Computed values

hydroxylated bixbyite Y2O3(111), with 3.1 bridging OH per nm², surface O atom (bonded to H and 3 Y; 0.7 Å below the adsorbate-free surface's top heavy atom) beside reacted acetylacetone (enol) (split into C5H7O2 (on Y) and H (on O)), coverage 0.52 per nm²
functional: HSE06 ΔSCF on r²SCAN+rVV10 geometries
remark: its lab check passed, but had no case like this; other products may be lower
BE(O 1s) relative to E_vac of the surface prior to adsorption (single-line experimental calibration): 535.56 eV
XPS chemical shift of O 1s from the substrate component: 2.75 eV

N on Si's site near the interface of SiO2 on Si(001), 8.9 Å into the Si from interface 1, at a site bonded to 4 Si
functional: hybrid DFT (HSE06)
remark: one site in one model; this method missed its lab check
29Si isotropic hyperfine interaction at the main spin-bearing atom, charge state 0: -236.5 MHz

HfO2/SiO2 (IL)/Si(110), O atom (bonded to 2 Si at 1.57 to 1.59 Å with an angle of 161°; 2.3 Å from the defect's centre; 0.2 Å into the amorphous HfO2 from the SiO2/HfO2 interface nearest the channel's lower face) at interstitial H (charge -1; 0.3 Å into the amorphous HfO2 from the SiO2/HfO2 interface nearest the channel's lower face) in a stack
functional: PBEsol ΔSCF on HSE06 geometries
remark: atoms' shifts narrowly missed their lab check; one small model of the interface; includes this model's interface dipole
shift in the oxygen 1s binding energy from its average in the interior of the amorphous SiO2 on the channel's upper face in the structure without the defect: -0.83 eV
initial-state effect on the O 1s core-level shift relative to the mean O 1s line of pristine amorphous SiO2 on the channel's upper face: -1.03 eV
final-state (core-hole screening) term of the O 1s binding-energy shift relative to the average line in the amorphous SiO2 on the channel's top face without the defect: 0.20 eV

Ga-doped layered hexagonal Zn0.67Mg0.33O with charge-compensating cation vacancies (Ga on 4.17%, vacancies on 2.08% of cation sites), layers held flat, unstressed, disorder represented by a single Zn29Mg16Ga2O48 quasirandom cell
functional: r²SCAN+rVV10
remark: not checked against measurements
a-axis lattice parameter: 3.437 Å
lattice constant c: 4.322 Å

unsupported (111) nanosheet comprising 6 cationic layers of orthorhombic Pca21-HfO2, polar axis c, with 1 × (OH⁻ added on the positive face and H⁺ added on the negative face), doped with 1 Ti for Hf per 45 Å² cell, dopants in the outermost cation layer at the polarization's positive face
functional: r²SCAN on r²SCAN+rVV10 geometries
remark: not checked against measurements; sensitive to the arrangement of H
change in the vacuum level difference across the slab relative to the undoped slab (positively polarised face minus negatively polarised face): 0.02 eV

CaF2 (space group Fm-3m), In migration by the interstitial mechanism, path: the lowest for long-range travel, charge +1
functional: DFT (r2SCAN)
remark: depends on the cell's size; not checked against measurements
migration energy ΔEm: 1.67 eV

wurtzite AlN (space group P63mc), Al-site Be next to the N vacancy, charge +1, spin 1/2, about Cs symmetry, nucleus: Al with 3 N at 1.84 to 1.85 Å, with the most spin, mean of 2 alike
functional: DD-PBE0 on HSE06 geometries
remark: the isotropic part lacks core polarization
²⁷Al isotropic hyperfine coupling constant: 90.9 MHz
²⁷Al dipolar hyperfine coupling b (A∥ = a_iso + 2b): 15.6 MHz

diamond(100)-(2×1), with one H on each dimer atom, after replacing 7.9 H per nm² by Cl, removal of one surface atom as CCl4(g), 1.01 nm^2 surface supercell
functional: r²SCAN+rVV10
remark: not checked against measurements; an upper bound
lowest removal energy found among the sites, with any ligands supplied by the surface: 9.68 eV

wurtzite-type CaO supercell (16 f.u.) with 2 Be substituting for Ca, single quasirandom supercell with P-1 symmetry at zero stress
functional: r²SCAN+rVV10
remark: not checked against measurements; the wurtzite cell's phonons weren't tested
lattice constant along the shortest axis: 3.708 Å
intermediate unit-cell dimension: 3.934 Å
largest lattice constant: 4.746 Å
cell volume per formula unit: 31.04 Å³
max. displacement from ideal site: 1.45 Å

silicon-rich amorphous SiN:H containing 13 at.% hydrogen (modeled as Si52N56H16), reaction Si-H + HCl → Si-Cl + H2 of one molecule with one Si-H bond, one representative 1.48 Å bond, attacked Si coordinated by 1 H and 3 N, leaving H by 1 Si
functional: r²SCAN+rVV10
remark: the glass is a bond-switching model
zero-point correction ΔE_ZPE for the intact molecule adjacent to the bond before reaction (vs. isolated molecule and pristine glass): 0.06 eV
zero-point energy correction to the transition-state energy relative to the free gas and the empty glass: 0.02 eV
ZPE correction to the reaction energy (relative to the free gas and the empty glass, by-product removed to the gas phase): -0.11 eV

SnSSe/ZrS2 heterobilayer (top/bottom) in AbC/AcB stacking, upper layer Se-Sn-S bottom to top, stacking listed bottom to top, anions in uppercase, layers strained to a common in-plane lattice constant
functional: DFT (LDA)
remark: not checked against measurements
VBM relative to the vacuum level above: -6.286 eV
conduction-band minimum (CBM) measured from the upper-surface vacuum level: -5.677 eV

clean Si(001)-2×1, reaction In (adatom) + Si (top layer) → In (top layer) + Si (adatom) (an adatom's exchange into the top layer), 2.36 nm² cell
functional: r²SCAN+rVV10
remark: its electronic state is in doubt
difference in zero-point energy between products and reactants (products minus reactants): 0.00 eV

bare Pd(111), C atom (in CH3; bonded to 3 H, and to Pd of the surface; one of 2 alike) of reacted InMe3 (split into CH3In (on Pd) and 2 × CH3 (on Pd)), coverage 0.95 per nm²
functional: r²SCAN on r²SCAN+rVV10 geometries
remark: other products may be lower
Bader atomic charge q(C) in the electronic ground state: -0.12 e
Q_Bader of C (final state, incl. core-hole charge): -1.09 e
gain in QTAIM electron population of the adsorbate due to the core hole (exaggerates the charge transfer): 0.82
initial-state ΔBE(C 1s) range across like atoms (max − min): 0.06 eV

the first intermediate in the aqueous cleavage of the Si-N bond of SiF3-NHSi(OH)3 (a cluster model of silicon nitride) by F⁻, 3 further explicit waters, etchant at 1 mol/L, associative path; at this point: adduct
functional: B3LYP-D4/C-PCM
interatomic distance r(Si-N) for the bond to the departing group: 1.716 Å

w-Zn0.67Mg0.33O with 8.33% Sc and 4.17% compensating vacancies on the cation sublattice, unstressed, disorder represented by a single Zn26Mg16Sc4O48 quasirandom cell
functional: hybrid DFT (HSE06)
remark: not checked against measurements; functionals disagree widely
thickness-extensional coupling factor squared, k_t²: 23.1 %

a-InGaZnO (In:Ga:Zn = 1:2:1), Ga atom (bonded to 4 O; 3.88 Å from the defect) at an O vacancy holding one H (charge +1; as H on metal; the missing O was bonded to 1 In and 2 Ga; nearest metals Ga at 1.8 Å, Ga at 2.2 Å, In at 3.3 Å, In at 3.4 Å and Ga at 3.5 Å)
functional: DFT (r2SCAN)
remark: such values missed their lab check; a learned potential made the glass
⁷¹Ga QCC (C_Q): -12.9 MHz
quadrupolar asymmetry parameter ηQ: 0.39